Calculated properties

Compound & Symmetry & System & Theory & Remark & Result \\
\hline
D019 Co$_{3}$Pt & P6$_{3}$/mmc, No. 194 & neutral $\mathrm{V_{Co}}$ center, 24-atom supercell & DFT-LDA & - & electronic DOS in a window of about ±0.4 eV centered on the Fermi energy 1.076 states/eV per atom; DOS spin polarization near E$_{F}$ -44.65 %; total spin moment m$_{s}$ of the cell 30.98 μ_B; largest local magnetic moment (spin contribution) 1.755 μ_B \\
AgInSrY & I$\bar{4}$m2, No. 119 & - & HSE12 & - & calculated band-gap energy 0.0 eV \\
AgAu$_{5}$ & - & slab model of the (10$\bar{1}$0) surface, film thickness ca. 9 Å, Miller–Bravais indices {11-20} in the hexagonal parent, Cu substitution at the outermost Au positions & r²SCAN & - & E$_{vac}$ − E$_{F}$ 4.4 eV \\
Sr2SiO4 & Fddd & (001) surface, 12.9 Å film & r2SCAN+D4 & - & ionisation energy 6.0 eV \\
Te$_{6}$Zr$_{5}$ & P$\bar{3}$m1, No. 164 & $\mathrm{Hf_{Zr}}$ center (site 4 of 4), 1 out of 15 & GGA-PBEsol & - & substitutional energy 0.5 eV \\
BiPd$_{5}$Se & P4/mmm, No. 123 & neutral $\mathrm{Pd_{Bi}}$ center, 28-site supercell, all Δμ = 0 relative to the elemental phases & GGA-PBEsol & - & E$_{form}$ 1.0 eV \\
Au$_{4}$CoCuSn$_{8}$ & P$\bar{1}$, No. 2 & - & SevenNet-0 (machine-learned potential) & - & volume 23 A^3/atom \\
BrClHTl (010) surface & Cm, No. 8 & 15.0 Å thick & r²SCAN & doubtful: it includes the strain energy of another functional's geometry & specific surface energy 0.1 J m-2 \\
hexagonal GST-147 & - & $\mathrm{Mn_{Ge}}$ center, 1 out of 4 & DFT-LDA & doubtful: it includes the strain energy of another functional's geometry & substitutional energy 0.9 eV \\
AlNi$_{5}$Pt$_{6}$ (100) surface & C2/m, No. 12 & 6.5 Å thick & HSE12 & - & net magnetization 0.7 μB per atom \\
ordered Ga$_{0.375}$Al$_{0.625}$As$_{0.5}$Sb$_{0.5}$ & P1, No. 1 & $\mathrm{Si_{Al}}$ center (site 1 of 5), 1 out of 10 & HSE & - & calculated largest gap near E$_{F}$ 0.574 eV; calculated HOMO-LUMO energy gap ΔE$_{HL}$ 0.000 eV \\
AuRu$_{2}$Ti$_{3}$ (101) surface & P4/mmm, No. 123 & 11.6 Å thick & r²SCAN & - & E$_{vac}$ − E$_{F}$ 3.7 eV \\
YGaGe & P3m1 & - & HSE & doubtful: it includes the strain energy of another functional's geometry & E$_{form}$ -0.7 eV atom⁻¹ \\
Rb$_{2}$S$_{4}$ScY (11$\bar{2}$0) surface & P$\bar{3}$m1, No. 164 & 7.8 Å thick & BEEF-vdW & - & ionisation energy 4.6 eV \\
Rh2Zn & I4/mmm & (001) surface, 21.9 Å film & vdW-DF3-opt2 & - & E$_{vac}$ − E$_{F}$ 5.4 eV \\
C$_{4}$MoSi$_{2}$Ta (11$\bar{2}$0) surface & P3m1, No. 156 & 6.3 Å thick & r²SCAN & - & specific surface energy 2.1 J m-2 \\
Ba2SiO4 & P21/m & (010) surface, 5.7 Å film & r²SCAN & - & EA 0.8 eV \\
Ca6VO8 & Fm-3m & - & SCAN+rVV10 & - & net magnetization 0.1 μB per atom \\
GeScTe$_{3}$ & P2$_{1}$/m, No. 11 & 2D form, 2-layer-thick film & HSE & - & E$_{vac}$ − E$_{F}$ 5.5 eV \\
Au$_{3}$In$_{2}$Sb$_{2}$ & P$\bar{1}$, No. 2 & - & r²SCAN & - & lattice parameter a 4.419 Å; unit-cell parameter b 6.842 Å; unit-cell edge length c 6.880 Å; mass density 10.49 g/cm3; average nearest-neighbor distance ⟨d$_{NN}$⟩ 2.744 Å; mean Au–neighbor distance (7 nearest neighbors) 2.855 Å \\
Al$_{2}$Co$_{3}$W (110) surface & P4/mmm, No. 123 & 3.9 Å thick & r²SCAN & - & net magnetization 0.4 μB per atom \\
Ba$_{2}$MgO$_{6}$Se (110) surface & Fm$\bar{3}$m, No. 225 & 11.2 Å thick & DFT-LDA & - & ionisation energy 5.6 eV \\
CoGa$_{2}$Mn & P4/mmm, No. 123 & $\mathrm{Ir_{Co}}$ center, 1 out of 8 & rVV10 & doubtful: it includes the strain energy of another functional's geometry & substitutional energy 0.0 eV \\
Ge$_{4}$LaRh$_{6}$ & P$\bar{6}$m2, No. 187 & neutral $\mathrm{V_{Ge}}$ center (9-fold site), 33-site supercell, all Δμ = 0 relative to the elemental phases & r²SCAN & - & E$_{form}$ 3.9 eV \\